Calculated properties

Mo$_{2}$Ti (space group #139), (110)-oriented surface, 6.6 Å film by r²SCAN+SOC => work function 4.63 eV